| crystal | symmetry | system | experimental value | method | remark | result |
|---|---|---|---|---|---|---|
| KNa4Cl5 | Immm | - | - | LAK | doubtful: it includes the strain energy of another functional's geometry | energy of formation -2.17 eV/atom |
| Pd3Ag2Sn | Cmmm | - | - | GGA-PBEsol | - | lowest optical phonon at the zone centre (negative if imaginary) 91.68 cm⁻¹ |
| SiCl2F3I | Cmce | P = 2 GPa | - | DSH | - | calculated band gap 5.06 eV |
| 9R perovskite BaSiO3 | - | (0001) plane strained biaxially by -0.75% | - | HSE | - | mean electron mass 0.41 m_e |
| Nb2Co2SiGe | P-4m2 | under uniaxial strain of +2.4% in the [001] direction, other dimensions fixed | - | r²SCAN | - | energy relative to the unstrained cell 8.735 meV/atom; uniaxial stress, positive in tension 7.802 GPa |
| K4ZnAsP | R3m | - | - | HSE06@PBE | - | calculated band gap 1.47 eV |
| ZrSnPt2Se8 | P1 | - | - | rev-vdW-DF2 | - | energy of formation -0.59 eV/atom |
| Ga2AlP3 | Cm | at 2 GPa | - | HSE06@PBE | - | calculated band gap 2.20 eV |
| beta-SnSe | Cmcm | at 2 GPa | SnSe (Pnma) at ambient pressure: band gap = 0.9 eV (indirect) | rVV10 | - | calculated band gap 0.25 eV |
| NbPt2Al5 | I4/mmm | - | - | SCAN+rVV10 | - | density of states within about 0.2 eV of the Fermi level 0.384 states/eV per atom |
| CaPb3 | Pm-3m | (001) plane strained biaxially by -3% | - | DFT-LDA | - | energy relative to the unstrained cell 9.749 meV/atom; mean in-plane stress, positive in tension -1.879 GPa |
| Ti5CrN6 | C2/m | - | - | HSE | not the ground state | calculated band gap 0.00 eV |